Crystal & Symmetry & Theory & First-neighbor distance r(Sn–F) [angstrom] & First-neighbor distance r(Ba–F) [angstrom] \\
\hline
Ba2SnF8 & C2/m & r2SCAN meta-GGA & 1.94 & 2.56 \\